## C6HF5O [Cc], -2% uniaxial strain along [100]
rVV10 results
ΔE vs. the undeformed cell: 0.204 meV/atom
uniaxial stress (+ tensile, − compressive): -0.263 GPa

## Zr2CoNi3Ge3 [Amm2], +1% biaxial strain in the (001) plane
PET-OMat-S (machine-learned potential) results
ΔE vs. the undeformed cell: 2.572 meV/atom
average in-plane stress (tensile positive): 2.792 GPa

## Co₄Cu₃Fe [Pmmm], +3% isotropic strain within the (100) plane
PET-OMat-S (machine-learned potential) results
ΔE vs. the undeformed cell: 7.905 meV/atom
average in-plane stress (tensile positive): 3.176 GPa

## hexagonal delafossite CuO₂Sc, +1.5% shear, axes [112̄0] and [11̄00]
DFT (PBEsol) results
ΔE vs. the undeformed cell: 0.645 meV/atom
shear component of the stress tensor: 1.098 GPa

## rock-salt SeSn [Fm3̄m], +2.25% (111) biaxial strain, out-of-plane dimension fixed
WC results
ΔE vs. the undeformed cell: 9.260 meV/atom
average in-plane stress (tensile positive): 2.597 GPa

## Bi₆GeTe₁₀ [R3̄m], -3.6% isotropic strain within the (0001) plane
GFN1-xTB (tight binding) results
ΔE vs. the undeformed cell: 12.13 meV/atom
average in-plane stress (tensile positive): -1.882 GPa

## Ga8P4As3Sb [P3m1], +2% uniaxial strain along [11-20], other dimensions held
optPBE-vdW results
ΔE vs. the undeformed cell: 3.189 meV/atom
uniaxial stress (+ tensile, − compressive): 2.282 GPa

## ordered Zr₀.₅Ti₀.₅Te₂ [P2/m], uniaxial strain ∥ [001]: -2%
DFT-LDA results
ΔE vs. the undeformed cell: 2.770 meV/atom
uniaxial stress (+ tensile, − compressive): -1.643 GPa

## Be2Zn3S5 [R3m], -1.2% uniaxial strain along [0001]
PET-OMAD-S+D3(BJ) (machine-learned potential) results
ΔE vs. the undeformed cell: 1.165 meV/atom
uniaxial stress (+ tensile, − compressive): -1.826 GPa

## MgAl10O16 [R3m], -0.8% uniaxial strain along [1-100]
rigid-ion Morse (force field) results
ΔE vs. the undeformed cell: 0.502 meV/atom
uniaxial stress (+ tensile, − compressive): -2.222 GPa

## Cu₂Si₂Zn [C2/m], -2% isotropic strain within the (001) plane
MACE-MPA-0 (machine-learned potential) results
ΔE vs. the undeformed cell: 4.894 meV/atom
average in-plane stress (tensile positive): -2.635 GPa

## Au₄Ca₂GaZn₃ [P4̄m2], uniaxial strain ∥ [110]: -1.5%
DFT (PBEsol) results
ΔE vs. the undeformed cell: 0.691 meV/atom
uniaxial stress (+ tensile, − compressive): -0.743 GPa

## AsBr₂Pb₄Sb [I4̄m2], +3% isotropic strain within the (001) plane
DFT (PBEsol) results
ΔE vs. the undeformed cell: 16.37 meV/atom
average in-plane stress (tensile positive): 2.702 GPa

## SnGe5Pb2 [Pmm2], -2.25% uniaxial strain along [001], other dimensions held
MACE-MPA-0 (machine-learned potential) results
ΔE vs. the undeformed cell: 2.661 meV/atom
uniaxial stress (+ tensile, − compressive): -1.339 GPa

## AuIn2 [Fm-3m], +5.4% shear strain between [001] and [110]
DFT (r2SCAN) results
remark: doubtful
ΔE vs. the undeformed cell: 3.887 meV/atom

## Si₆TaV₂ [C222], +3% (001) biaxial strain, out-of-plane dimension fixed
PET-MAD-S 1.6 (machine-learned potential) results
ΔE vs. the undeformed cell: 27.70 meV/atom
average in-plane stress (tensile positive): 10.38 GPa

## orthorhombic Al₆Mn, uniaxial strain ∥ [010]: -2.4%
PET-OMat-S (machine-learned potential) results
ΔE vs. the undeformed cell: 4.207 meV/atom
uniaxial stress (+ tensile, − compressive): -3.630 GPa

## SnSi4C [Imm2], -2.4% biaxial strain in the (001) plane
PET-OMAD-S (machine-learned potential) results
ΔE vs. the undeformed cell: 9.672 meV/atom
average in-plane stress (tensile positive): -3.654 GPa

## BFeY [P4/nmm], +1% isotropic strain within the (001) plane
DFT-LDA results
remark: doubtful
ΔE vs. the undeformed cell: 0.954 meV/atom
average in-plane stress (tensile positive): 1.518 GPa

## BiFSrZn [P4/nmm], +1.5% isotropic strain within the (001) plane
Hartree-Fock results
ΔE vs. the undeformed cell: 3.673 meV/atom
average in-plane stress (tensile positive): 1.426 GPa

## Ba2YInAg2S2Se4 [C2/m], +1.5% uniaxial strain along [100]
MACE-MPA-0 (machine-learned potential) results
ΔE vs. the undeformed cell: 0.897 meV/atom
uniaxial stress (+ tensile, − compressive): 0.731 GPa

## SiTe [C2], uniaxial strain ∥ [100]: +1%
rVV10 results
ΔE vs. the undeformed cell: 0.185 meV/atom
uniaxial stress (+ tensile, − compressive): 0.166 GPa

## CdCsLaTe₃ [Cmcm], uniaxial strain ∥ [100]: -0.75%
DFT (r2SCAN) results
ΔE vs. the undeformed cell: 0.314 meV/atom
uniaxial stress (+ tensile, − compressive): -0.288 GPa

## beta-NTa₂, uniaxial strain ∥ [11̄00]: +1.2%
PET-MAD-S 1.6 (machine-learned potential) results
ΔE vs. the undeformed cell: 1.527 meV/atom
uniaxial stress (+ tensile, − compressive): 3.035 GPa